Relaxed structures from a DFT study of Fe on Zr's site in free-standing monolayer 1T-ZrS2

They can include metastable forms and reference structures, such as a clean host or a free molecule. Learned potentials proposed many of the starting structures, and made any amorphous part.

A slab (FeS72Zr35, charge +1, net moment 3 μB), relaxed in r2SCAN+rVV10:
108
Lattice="22.0701 0 0 -11.035 19.1132 0 0 0 19" pbc="T T F"
S 20.401 0.962 8.15
S 5.476 1.055 8.058
S 9.182 1.058 8.061
S 12.885 1.058 8.058
S 16.594 1.052 8.052
S 0.003 4.227 8.062
S 3.651 4.214 8.058
S 7.345 4.241 8.064
S 11.034 4.245 8.06
S 14.723 4.241 8.057
S 18.42 4.215 8.05
S -1.837 7.419 8.056
S 1.838 7.419 8.058
S 5.509 7.424 8.06
S 9.193 7.435 8.061
S 12.875 7.435 8.059
S 16.561 7.425 8.055
S -3.681 10.619 8.055
S 0.001 10.615 8.051
S 3.681 10.617 8.057
S 7.36 10.631 8.06
S 11.035 10.633 8.063
S 14.709 10.633 8.059
S -5.53 13.813 8.062
S -1.843 13.807 8.053
S 1.843 13.807 8.053
S 5.53 13.813 8.059
S 9.211 13.845 8.058
S 12.858 13.847 8.06
S -7.375 16.998 8.068
S -3.693 16.996 8.063
S -0.001 16.992 8.058
S 3.691 16.995 8.059
S 7.376 16.997 8.064
S 1.668 0.963 8.154
S 11.037 17.187 8.156
Zr 3.679 0 9.506
Zr 7.358 0.001 9.502
Zr 11.036 0.001 9.496
Zr 14.716 0.001 9.496
Zr 18.395 0 9.502
Zr -1.836 3.18 9.503
Zr 1.834 3.184 9.508
Zr 5.511 3.184 9.507
Zr 9.194 3.188 9.499
Zr 12.876 3.187 9.496
Zr 16.557 3.184 9.496
Zr -3.677 6.368 9.491
Zr 0 6.366 9.491
Zr 3.678 6.37 9.497
Zr 7.357 6.369 9.499
Zr 11.036 6.371 9.499
Zr 14.713 6.37 9.494
Zr -5.518 9.556 9.492
Zr -1.839 9.556 9.49
Zr 1.837 9.555 9.491
Zr 5.518 9.556 9.496
Zr 9.198 9.557 9.5
Zr 12.872 9.558 9.498
Zr -7.358 12.743 9.5
Zr -3.678 12.744 9.492
Zr 0 12.741 9.489
Zr 3.678 12.743 9.492
Zr 7.357 12.742 9.498
Zr 11.033 12.749 9.507
Zr -9.195 15.929 9.512
Zr -5.52 15.93 9.495
Zr -1.84 15.926 9.494
Zr 1.839 15.926 9.493
Zr 5.518 15.93 9.491
Zr 9.192 15.93 9.512
Fe -11.033 19.11 9.5
S -0.001 1.928 10.857
S 3.665 2.115 10.943
S 7.346 2.119 10.937
S 11.036 2.122 10.933
S 14.726 2.119 10.931
S 18.405 2.116 10.937
S -1.827 5.275 10.94
S 1.824 5.276 10.945
S 5.507 5.304 10.936
S 9.193 5.308 10.938
S 12.879 5.308 10.935
S 16.563 5.302 10.929
S -3.676 8.483 10.928
S -0.001 8.485 10.929
S 3.675 8.484 10.932
S 7.355 8.496 10.935
S 11.035 8.498 10.937
S 14.716 8.495 10.931
S -5.525 11.687 10.932
S -1.84 11.678 10.928
S 1.841 11.679 10.929
S 5.525 11.689 10.933
S 9.195 11.692 10.936
S 12.874 11.691 10.936
S -7.379 14.894 10.95
S -3.686 14.87 10.933
S 0 14.867 10.93
S 3.687 14.871 10.931
S 7.378 14.896 10.946
S 11.034 14.882 10.945
S -5.556 18.057 10.948
S -1.849 18.054 10.935
S 1.85 18.055 10.932
S 5.554 18.058 10.943
S -9.368 18.154 10.859
S 9.366 18.15 10.857

A slab (FeS72Zr35, charge +1, net moment 5 μB), relaxed in r2SCAN+rVV10:
108
Lattice="22.0701 0 0 -11.035 19.1132 0 0 0 19" pbc="T T F"
S 20.149 0.948 7.721
S 18.361 4.25 7.8
S 16.495 1.059 7.874
S 0.141 4.247 7.908
S 14.704 4.242 7.949
S -1.847 7.441 7.9
S -0.003 10.625 7.934
S 1.824 13.798 7.944
S 7.349 16.911 7.906
S 3.646 16.97 7.92
S 12.828 1.065 7.964
S 11.012 4.246 8.025
S 1.905 7.435 7.958
S 5.557 7.425 8.027
S 12.865 7.433 8.004
S 16.555 7.423 7.954
S -3.698 10.636 7.967
S 3.704 10.609 7.966
S 7.376 10.605 8.007
S 11.038 10.624 8.037
S 14.705 10.628 8.014
S -1.873 13.822 7.99
S 5.525 13.766 7.953
S 9.211 13.774 8.002
S -0.046 16.995 7.986
S 9.138 1.067 8.06
S 3.769 4.245 8.052
S 7.335 4.23 8.113
S 9.194 7.425 8.051
S -5.549 13.862 8.06
S 12.879 13.879 8.133
S 11.094 16.916 8.052
S -3.749 17.008 8.088
S 5.36 1.015 8.289
S -7.425 17.146 8.311
S 1.469 1.034 8.659
Zr 20.181 3.178 9.045
Fe 10.505 18.842 9.08
Zr -0.019 6.408 9.294
Zr 5.492 15.9 9.347
Zr 3.646 19.091 9.345
Zr 7.282 19.071 9.262
Zr 12.871 3.181 9.417
Zr 16.535 3.157 9.351
Zr -3.679 6.377 9.369
Zr 14.724 6.363 9.401
Zr -1.843 9.573 9.368
Zr 1.83 9.581 9.371
Zr 5.546 9.596 9.448
Zr 16.542 9.565 9.417
Zr -3.694 12.737 9.444
Zr 3.663 12.743 9.388
Zr 7.362 12.737 9.443
Zr -0.016 12.754 9.388
Zr 1.817 15.918 9.383
Zr 9.174 15.884 9.426
Zr -0.015 19.101 9.442
Zr 7.344 0.001 9.519
Zr 9.215 3.19 9.508
Zr 1.999 3.442 9.501
Zr 7.389 6.375 9.529
Zr 11.052 6.376 9.469
Zr 3.753 6.481 9.473
Zr 9.214 9.562 9.483
Zr 12.882 9.553 9.46
Zr 11.055 12.746 9.484
Zr 14.684 12.756 9.479
Zr -1.858 15.929 9.458
Zr 5.573 3.166 9.633
Zr -5.535 15.908 9.569
Zr -9.203 15.997 9.768
Zr -7.351 19.032 10.033
S 0.248 1.674 10.326
S 18.519 2.124 10.659
S -1.804 5.16 10.672
S 14.759 2.101 10.809
S 16.598 5.265 10.797
S -3.647 8.446 10.815
S -0.01 8.475 10.79
S -1.83 11.656 10.84
S 1.826 11.678 10.825
S 3.665 14.866 10.817
S 1.854 18.038 10.833
S 5.513 18.052 10.768
S 9.14 18.091 10.752
S 11.076 2.11 10.895
S 9.229 5.314 10.942
S 12.913 5.292 10.868
S 1.793 5.412 10.908
S 3.657 8.541 10.884
S 7.353 8.525 10.919
S 11.053 8.489 10.911
S 14.739 8.466 10.864
S -5.497 11.64 10.883
S 5.494 11.696 10.871
S 9.175 11.682 10.906
S 12.873 11.657 10.923
S -3.654 14.835 10.928
S 0.007 14.85 10.851
S 7.308 14.875 10.851
S -1.816 18.036 10.916
S 7.407 2.119 11.004
S 5.514 5.379 10.965
S -7.316 14.789 11.019
S 10.92 14.84 10.971
S 3.652 2.278 11.085
S -5.397 17.989 11.141
S -9.136 17.914 11.279

A slab (FeS72Zr35, charge +1, net moment 5 μB), relaxed in r2SCAN+rVV10:
108
Lattice="22.0701 0 0 -11.035 19.1132 0 0 0 19" pbc="T T F"
S 1.793 1.03 7.937
S 5.552 1.067 7.956
S 9.209 1.052 8.037
S -0.044 4.236 8
S 11.059 4.246 8.047
S 3.705 4.268 7.958
S 7.384 4.258 8.009
S 1.838 7.429 8.039
S 5.521 7.441 8.041
S 9.211 7.446 8.048
S -7.384 16.948 7.999
S -3.677 16.981 8.036
S 12.9 1.05 8.071
S 16.628 1.014 8.138
S 14.739 4.229 8.072
S 18.413 4.2 8.068
S -1.842 7.419 8.053
S 12.889 7.435 8.058
S 16.569 7.42 8.06
S -3.677 10.613 8.059
S -0.001 10.613 8.059
S 3.682 10.625 8.069
S 7.364 10.638 8.075
S 11.037 10.64 8.073
S 14.716 10.629 8.061
S -5.526 13.799 8.052
S -1.838 13.796 8.058
S 1.848 13.802 8.083
S 5.525 13.823 8.11
S 12.849 13.836 8.068
S 9.197 13.884 8.139
S 0.013 16.979 8.066
S 3.705 16.977 8.109
S 20.354 0.924 8.192
S 7.378 16.996 8.193
S 10.982 17.157 8.193
Zr 3.657 0.034 9.298
Zr 1.865 3.141 9.298
Zr 5.527 3.184 9.416
Fe 0.004 0 9.497
Zr 14.725 -0.001 9.523
Zr -1.806 3.129 9.501
Zr 9.204 3.181 9.465
Zr 12.886 3.183 9.505
Zr 16.575 3.162 9.522
Zr -3.663 6.345 9.498
Zr 0.009 6.34 9.475
Zr 3.674 6.361 9.474
Zr 7.363 6.371 9.467
Zr 11.044 6.37 9.489
Zr 14.727 6.363 9.497
Zr -1.839 9.541 9.498
Zr 1.836 9.545 9.491
Zr -5.514 9.552 9.497
Zr 5.521 9.552 9.5
Zr 9.205 9.559 9.507
Zr 12.88 9.563 9.498
Zr -3.686 12.741 9.497
Zr -0.003 12.735 9.506
Zr 3.679 12.733 9.531
Zr 7.367 12.745 9.527
Zr -7.366 12.758 9.498
Zr 11.032 12.764 9.523
Zr -5.534 15.941 9.473
Zr -1.845 15.921 9.488
Zr 1.837 15.923 9.529
Zr -9.222 15.974 9.5
Zr -3.685 19.106 9.469
Zr 0.003 19.109 9.495
Zr 5.515 15.92 9.582
Zr 9.178 15.965 9.701
Zr 7.383 19.069 9.702
S 0.059 1.949 10.808
S 3.663 2.108 10.806
S -9.313 18.181 10.805
S 7.337 2.126 10.886
S 11.028 2.124 10.926
S 1.844 5.221 10.86
S -1.808 5.27 10.931
S 5.517 5.281 10.888
S 9.194 5.301 10.913
S 12.879 5.308 10.936
S 16.566 5.305 10.944
S -3.675 8.476 10.935
S 0.004 8.465 10.924
S 3.677 8.467 10.925
S 7.36 8.479 10.93
S 11.042 8.49 10.937
S 14.718 8.491 10.936
S -5.527 11.684 10.935
S -1.848 11.669 10.937
S 1.829 11.659 10.948
S 12.884 11.684 10.944
S -7.37 14.904 10.93
S -3.697 14.875 10.922
S -0.018 14.859 10.947
S -5.585 18.09 10.858
S -1.859 18.055 10.921
S 14.717 2.123 10.958
S 18.423 2.157 10.999
S 5.52 11.664 10.958
S 9.203 11.675 10.96
S 3.656 14.848 10.987
S 7.335 14.838 11.041
S 11.085 14.868 11
S 5.486 18.038 11.04
S 1.83 18.053 10.955
S 9.244 18.074 11.063

A slab (FeS72Zr35, charge +2, net moment 2 μB), relaxed in HSE06:
108
Lattice="22.0655 0 0 -11.0328 19.1093 0 0 0 19" pbc="T T F"
S 5.667 1.147 7.966
S 16.397 1.149 7.956
S 0.001 4.244 7.98
S 3.721 4.242 8.045
S 18.347 4.245 8.041
S 11.034 10.537 8.045
S 9.199 13.734 7.971
S 12.87 13.737 7.977
S 11.035 17.146 8.035
S 1.748 0.926 8.099
S 20.32 0.928 8.09
S 7.388 4.245 8.138
S 14.677 4.247 8.133
S -1.838 7.44 8.054
S 1.839 7.438 8.053
S 5.535 7.428 8.086
S 9.203 7.401 8.115
S 12.864 7.401 8.115
S 16.531 7.431 8.086
S -3.679 10.631 8.09
S 0 10.634 8.092
S 3.679 10.629 8.087
S 7.356 10.619 8.083
S 14.711 10.62 8.087
S -5.525 13.818 8.093
S -1.839 13.812 8.107
S 1.837 13.811 8.103
S 5.526 13.816 8.085
S -7.401 17.015 8.069
S -3.673 17.015 8.127
S -0.002 17.011 8.14
S 3.671 17.015 8.118
S 7.402 17.015 8.056
S 9.207 1.078 8.162
S 12.857 1.078 8.159
S 11.033 4.237 8.175
Zr 3.904 0.156 9.197
Zr 18.162 0.156 9.182
Fe -0.002 0.07 9.331
Zr 9.252 15.8 9.287
Zr 12.813 15.8 9.297
Zr 1.83 3.164 9.392
Zr 20.235 3.163 9.389
Zr 11.033 12.654 9.439
Zr -3.652 6.375 9.47
Zr 0 6.357 9.469
Zr 3.652 6.375 9.47
Zr 14.699 6.397 9.549
Zr -5.501 9.544 9.508
Zr 5.502 9.544 9.504
Zr 9.189 9.536 9.52
Zr 12.877 9.537 9.521
Zr -1.834 9.559 9.513
Zr 1.834 9.558 9.512
Zr -7.328 12.709 9.529
Zr -3.678 12.748 9.526
Zr 3.678 12.748 9.519
Zr 7.328 12.709 9.523
Zr -5.54 15.936 9.515
Zr -1.841 15.906 9.537
Zr 1.841 15.906 9.531
Zr 5.54 15.936 9.503
Zr 11.034 0.008 9.588
Zr 9.204 3.204 9.627
Zr 12.863 3.204 9.625
Zr 5.549 3.277 9.571
Zr 16.517 3.278 9.561
Zr 7.367 6.396 9.55
Zr 11.033 6.368 9.592
Zr 0 12.734 9.552
Zr -3.597 19.1 9.604
Zr 3.599 19.1 9.596
S -0.001 1.978 10.728
S 3.663 2.042 10.828
S 18.402 2.038 10.818
S 11.03 14.784 10.803
S -1.824 5.239 10.877
S 1.824 5.24 10.879
S -3.67 8.476 10.932
S 0.001 8.46 10.922
S 3.671 8.477 10.931
S 9.206 11.684 10.918
S 12.858 11.683 10.92
S -7.462 14.926 10.88
S 3.721 14.883 10.95
S 7.46 14.927 10.871
S -5.633 18.127 10.872
S 5.636 18.127 10.859
S 7.329 2.128 11.003
S 11.035 2.117 11.044
S 14.74 2.126 10.997
S 5.482 5.33 10.971
S 9.181 5.334 11.023
S 12.886 5.333 11.022
S 16.584 5.327 10.968
S 7.344 8.508 10.963
S 11.033 8.517 10.974
S 14.722 8.507 10.965
S -5.529 11.687 10.957
S -1.849 11.674 10.959
S 1.852 11.675 10.956
S 5.529 11.689 10.951
S -3.718 14.882 10.958
S 0.002 14.866 10.974
S -10.032 17.943 11.036
S 10.016 17.941 11.031
S -1.845 18.034 11.022
S 1.849 18.033 11.017

A slab (FeS72Zr35, charge +2, net moment 4 μB), relaxed in HSE06:
108
Lattice="22.0655 0 0 -11.0328 19.1093 0 0 0 19" pbc="T T F"
S -1.834 7.405 7.944
S 16.53 7.411 7.947
S -3.694 10.61 7.904
S 0.027 10.619 7.927
S -1.825 13.825 7.93
S 20.531 0.267 7.999
S 5.507 1.06 8.032
S 9.192 1.063 8.036
S 12.895 1.053 8.044
S 3.673 4.239 8.028
S 7.352 4.245 8.031
S 11.049 4.239 8.023
S 14.755 4.209 8.043
S 1.879 7.419 7.972
S 5.518 7.43 8.033
S 12.874 7.436 8.011
S 9.195 7.452 8.024
S 3.702 10.623 8.009
S 7.361 10.643 8.045
S 14.681 10.614 7.951
S 11.022 10.677 8.048
S -5.539 13.821 7.952
S 1.864 13.817 8.008
S -3.67 17.027 7.979
S 0.016 17.004 8.011
S 10.498 17.643 8.002
S 1.805 1.039 8.093
S -0.095 4.192 8.102
S 18.498 4.167 8.114
S 5.513 13.83 8.105
S 12.858 13.938 8.122
S -7.45 16.93 8.11
S 3.7 16.968 8.104
S 16.667 0.973 8.176
S 9.178 13.949 8.182
S 7.286 16.945 8.287
Zr -1.832 9.569 9.315
Zr -3.663 12.74 9.32
Zr 3.674 0.027 9.441
Zr 1.859 3.169 9.434
Zr 0.069 6.443 9.365
Zr 11.031 6.369 9.433
Zr 14.697 6.357 9.449
Zr 18.337 6.433 9.36
Zr -5.514 9.557 9.371
Zr 1.851 9.577 9.399
Zr -0.008 12.736 9.366
Zr 14.739 12.665 9.369
Zr -5.42 15.948 9.374
Zr -1.815 15.925 9.405
Zr 7.355 0.023 9.491
Zr 11.015 0.009 9.475
Zr 14.664 0.005 9.49
Zr 5.523 3.189 9.468
Zr 9.202 3.194 9.455
Zr 12.88 3.189 9.472
Zr 16.568 3.159 9.503
Zr 3.697 6.359 9.485
Zr 7.366 6.373 9.454
Zr 5.514 9.536 9.473
Zr 9.201 9.561 9.475
Zr 12.853 9.551 9.453
Zr 3.656 12.717 9.472
Zr 7.335 12.698 9.494
Zr 11.019 12.769 9.51
Zr 1.807 15.918 9.473
Zr 5.415 15.867 9.621
Fe 0.133 0.076 9.688
Zr -1.819 3.466 9.778
Zr -8.942 15.802 9.786
Zr 9.018 15.908 9.836
Zr 7.253 18.966 9.831
S -3.667 8.515 10.793
S -0.022 8.512 10.804
S 14.739 8.509 10.836
S -5.492 11.675 10.797
S -1.858 11.666 10.773
S -3.672 14.834 10.811
S -0.029 2.023 10.872
S 3.668 2.121 10.902
S 7.356 2.132 10.901
S 11.037 2.13 10.894
S 14.718 2.128 10.921
S 1.817 5.316 10.863
S 5.522 5.307 10.899
S 9.206 5.317 10.882
S 12.881 5.318 10.882
S 16.578 5.339 10.861
S 3.654 8.503 10.875
S 7.361 8.494 10.894
S 11.045 8.496 10.885
S 1.787 11.655 10.853
S 5.498 11.662 10.914
S 9.2 11.682 10.926
S 12.912 11.687 10.868
S -0.044 14.829 10.855
S -5.52 18.027 10.87
S -1.841 18.023 10.88
S 1.817 18.041 10.914
S -9.296 18.075 10.878
S 18.455 2.124 10.956
S -1.83 5.496 10.991
S -7.19 14.778 11
S 3.571 14.801 10.972
S 11.066 14.922 10.963
S 7.25 14.786 11.096
S 5.398 17.998 11.093
S 9.226 18.068 11.076

A slab (FeS72Zr35, charge +1, net moment 3 μB), relaxed in HSE06:
108
Lattice="22.0655 0 0 -11.0328 19.1093 0 0 0 19" pbc="T T F"
S 20.383 0.972 8.149
S 5.483 1.058 8.061
S 9.182 1.058 8.069
S 12.881 1.059 8.068
S 16.583 1.057 8.061
S 0.002 4.235 8.071
S 3.656 4.22 8.062
S 7.348 4.243 8.069
S 11.032 4.246 8.068
S 14.717 4.243 8.069
S 18.41 4.22 8.061
S -1.839 7.422 8.07
S 1.838 7.422 8.07
S 5.508 7.425 8.067
S 9.193 7.433 8.068
S 12.873 7.434 8.068
S 16.558 7.426 8.068
S -3.679 10.616 8.07
S -0.001 10.614 8.066
S 3.678 10.616 8.068
S 7.357 10.628 8.067
S 11.033 10.626 8.07
S 14.708 10.628 8.069
S -5.526 13.808 8.071
S -1.842 13.804 8.066
S 1.84 13.803 8.064
S 5.525 13.807 8.068
S 9.207 13.835 8.061
S 12.858 13.834 8.061
S -7.364 16.992 8.069
S -3.687 16.993 8.071
S -0.001 16.989 8.069
S 3.686 16.993 8.068
S 7.366 16.992 8.07
S 1.683 0.973 8.151
S 11.031 17.168 8.152
Fe -0.002 0 9.498
Zr 3.69 0.001 9.498
Zr 7.361 0.001 9.501
Zr 11.033 0.001 9.499
Zr 14.707 0.001 9.499
Zr 18.379 0 9.499
Zr -1.842 3.192 9.499
Zr 1.843 3.196 9.505
Zr 5.514 3.186 9.505
Zr 9.193 3.189 9.499
Zr 12.872 3.188 9.5
Zr 16.551 3.185 9.504
Zr -3.679 6.372 9.499
Zr -0.001 6.369 9.493
Zr 3.68 6.374 9.498
Zr 7.357 6.369 9.498
Zr 11.033 6.371 9.499
Zr 14.709 6.369 9.499
Zr -5.516 9.555 9.5
Zr -1.837 9.556 9.499
Zr 1.836 9.556 9.499
Zr 5.516 9.555 9.498
Zr 9.196 9.554 9.499
Zr 12.869 9.555 9.5
Zr -7.353 12.736 9.5
Zr -3.676 12.742 9.499
Zr 0 12.74 9.496
Zr 3.675 12.742 9.496
Zr 7.352 12.736 9.497
Zr 11.031 12.743 9.506
Zr -9.188 15.915 9.498
Zr -5.517 15.926 9.493
Zr -1.839 15.922 9.498
Zr 1.838 15.923 9.496
Zr 5.516 15.926 9.491
Zr 9.185 15.916 9.504
S 0 1.943 10.85
S -9.353 18.14 10.846
S 3.669 2.117 10.929
S 7.346 2.119 10.929
S 11.032 2.123 10.928
S 14.719 2.119 10.928
S 18.398 2.118 10.928
S -1.826 5.277 10.937
S 1.826 5.279 10.939
S 5.508 5.305 10.928
S 9.191 5.308 10.931
S 12.874 5.308 10.931
S 16.558 5.304 10.928
S -3.676 8.483 10.93
S 0 8.486 10.929
S 3.676 8.483 10.929
S 7.354 8.494 10.927
S 11.032 8.497 10.931
S 14.711 8.494 10.928
S -5.525 11.686 10.931
S -1.84 11.678 10.93
S 1.84 11.678 10.928
S 5.524 11.686 10.928
S 9.193 11.689 10.928
S 12.871 11.689 10.929
S -7.377 14.892 10.938
S -3.685 14.868 10.929
S 0 14.866 10.928
S 3.684 14.868 10.926
S 7.373 14.89 10.938
S 11.033 14.875 10.929
S -5.552 18.053 10.938
S -1.849 18.052 10.931
S 1.849 18.052 10.929
S 5.549 18.052 10.936
S 9.348 18.138 10.852

A slab (FeS72Zr35, charge +1, net moment 5 μB), relaxed in HSE06:
108
Lattice="22.0655 0 0 -11.0328 19.1093 0 0 0 19" pbc="T T F"
S 20.146 0.951 7.748
S 18.352 4.253 7.816
S 16.486 1.064 7.89
S 0.142 4.252 7.928
S -1.85 7.441 7.916
S -0.004 10.623 7.944
S 7.347 16.905 7.921
S 3.645 16.968 7.931
S 12.824 1.069 7.977
S 11.01 4.249 8.042
S 14.7 4.244 7.969
S 1.905 7.436 7.973
S 5.56 7.429 8.045
S 12.862 7.431 8.026
S 16.549 7.42 7.973
S -3.7 10.632 7.979
S 3.705 10.607 7.981
S 7.375 10.601 8.029
S 14.699 10.621 8.03
S -1.874 13.818 7.995
S 1.825 13.795 7.953
S 5.525 13.761 7.969
S 9.206 13.763 8.023
S -0.046 16.993 7.991
S 9.137 1.071 8.068
S 7.334 4.235 8.128
S 3.772 4.256 8.065
S 9.192 7.425 8.074
S 11.034 10.619 8.06
S -5.549 13.856 8.067
S 12.873 13.869 8.147
S 11.085 16.892 8.063
S -3.75 17.005 8.09
S 5.36 1.017 8.295
S -7.422 17.139 8.314
S 1.467 1.058 8.677
Zr 20.167 3.185 9.05
Fe 10.519 18.82 9.11
Zr -0.022 6.414 9.303
Zr 7.275 19.067 9.264
Zr 12.866 3.181 9.428
Zr 16.525 3.157 9.367
Zr -3.681 6.38 9.384
Zr 14.719 6.362 9.417
Zr -1.844 9.574 9.372
Zr 1.829 9.582 9.375
Zr 16.537 9.564 9.427
Zr -3.694 12.735 9.443
Zr 3.661 12.741 9.393
Zr -0.017 12.753 9.387
Zr 1.815 15.916 9.383
Zr 5.488 15.896 9.353
Zr 9.164 15.869 9.439
Zr -0.017 19.098 9.442
Zr 3.641 19.086 9.35
Zr 7.342 0.001 9.516
Zr 9.212 3.19 9.513
Zr 2.004 3.464 9.511
Zr 7.388 6.375 9.544
Zr 11.049 6.376 9.484
Zr 3.757 6.489 9.482
Zr 5.545 9.597 9.462
Zr 9.211 9.559 9.501
Zr 12.878 9.55 9.474
Zr 7.359 12.731 9.456
Zr 11.052 12.741 9.501
Zr 14.68 12.752 9.483
Zr -1.859 15.927 9.452
Zr 5.572 3.167 9.636
Zr -5.532 15.902 9.567
Zr -9.198 15.988 9.768
Zr -7.345 19.022 10.024
S 0.27 1.689 10.341
S 18.514 2.127 10.657
S -1.806 5.162 10.673
S 14.752 2.099 10.813
S 16.593 5.265 10.804
S -3.646 8.449 10.817
S -0.011 8.478 10.79
S -1.83 11.658 10.834
S 1.822 11.679 10.821
S 0.004 14.849 10.842
S 3.661 14.865 10.813
S 1.849 18.034 10.828
S 5.507 18.049 10.765
S 9.117 18.077 10.762
S 11.07 2.108 10.893
S 9.225 5.31 10.947
S 12.909 5.289 10.874
S 1.796 5.424 10.913
S 3.654 8.544 10.887
S 7.349 8.523 10.928
S 11.051 8.486 10.92
S 14.737 8.465 10.87
S -5.494 11.641 10.88
S 5.487 11.696 10.875
S 9.171 11.679 10.915
S 12.873 11.654 10.927
S -3.653 14.833 10.918
S 7.299 14.869 10.856
S -1.819 18.032 10.906
S 7.404 2.116 10.998
S 5.512 5.377 10.966
S -7.311 14.786 11.013
S 10.92 14.835 10.973
S 3.65 2.275 11.073
S -5.396 17.983 11.132
S -9.143 17.915 11.252

A slab (FeS72Zr35, charge +1, net moment 3 μB), relaxed in HSE06:
108
Lattice="22.0655 0 0 -11.0328 19.1093 0 0 0 19" pbc="T T F"
S 20.149 1.024 7.639
S 16.464 1.076 7.811
S 18.324 4.285 7.754
S 12.823 1.068 7.939
S 0.14 4.248 7.857
S 14.688 4.257 7.923
S 1.901 7.439 7.913
S 16.538 7.434 7.946
S -1.865 7.451 7.866
S -0.013 10.628 7.898
S 3.709 10.608 7.929
S 1.823 13.799 7.909
S 5.535 13.759 7.928
S 7.379 16.865 7.851
S 3.648 16.968 7.882
S 9.133 1.065 8.04
S 3.77 4.254 8.001
S 11.004 4.252 8.005
S 5.563 7.429 7.993
S 9.192 7.43 8.045
S 12.856 7.442 8.005
S -3.71 10.64 7.955
S 7.383 10.602 7.997
S 14.69 10.637 8.026
S -1.882 13.821 7.972
S 9.227 13.757 8.016
S -0.049 16.991 7.959
S 7.327 4.228 8.087
S 11.037 10.635 8.061
S -5.56 13.864 8.074
S -3.763 16.994 8.086
S 12.866 13.911 8.198
S 11.094 16.94 8.159
S 5.351 0.992 8.288
S -7.448 17.115 8.368
S 1.413 0.987 8.715
Zr 20.138 3.176 8.952
Zr 7.367 19.093 9.074
Zr -0.04 6.418 9.237
Fe 10.532 18.85 9.156
Zr 16.524 3.153 9.296
Zr -1.848 9.578 9.335
Zr 1.827 9.584 9.315
Zr 3.665 12.749 9.339
Zr -0.013 12.755 9.348
Zr 1.822 15.922 9.344
Zr 5.492 15.921 9.306
Zr 3.683 19.086 9.314
Zr 12.868 3.173 9.38
Zr 1.991 3.472 9.412
Zr 14.716 6.36 9.39
Zr 18.379 6.379 9.351
Zr 3.753 6.494 9.42
Zr 5.542 9.598 9.413
Zr 16.535 9.561 9.408
Zr -3.692 12.734 9.431
Zr 7.35 12.731 9.425
Zr -1.851 15.928 9.433
Zr 9.154 15.851 9.43
Zr 0.001 19.1 9.407
Zr 9.213 3.186 9.475
Zr 7.385 6.371 9.502
Zr 11.048 6.371 9.456
Zr 12.874 9.547 9.468
Zr 9.208 9.557 9.482
Zr 11.051 12.737 9.529
Zr 14.681 12.748 9.492
Zr -3.68 19.106 9.499
Zr 5.571 3.159 9.594
Zr -5.521 15.898 9.591
Zr -9.182 15.978 9.893
Zr -7.332 19.003 10.05
S 0.231 1.651 10.333
S 18.519 2.11 10.565
S -1.806 5.162 10.605
S -0.005 8.469 10.735
S 5.557 18.072 10.671
S 9.092 18.085 10.698
S 14.762 2.103 10.764
S 12.905 5.282 10.84
S 16.592 5.254 10.761
S 1.792 5.402 10.834
S -3.643 8.452 10.786
S 3.647 8.538 10.832
S -1.819 11.653 10.804
S 1.828 11.674 10.77
S 5.478 11.691 10.833
S 0.018 14.847 10.808
S 3.671 14.867 10.764
S 7.282 14.87 10.83
S 1.861 18.035 10.786
S 11.071 2.11 10.856
S 9.215 5.307 10.911
S 5.496 5.375 10.914
S 7.335 8.517 10.89
S 11.042 8.479 10.902
S 14.738 8.46 10.853
S -5.487 11.637 10.872
S 12.875 11.645 10.937
S 9.15 11.672 10.905
S -3.632 14.826 10.916
S -1.807 18.033 10.881
S 7.398 2.124 10.967
S 3.614 2.292 11.005
S 10.89 14.827 11.009
S -7.281 14.763 11.061
S -5.369 17.984 11.143
S -9.072 17.904 11.361
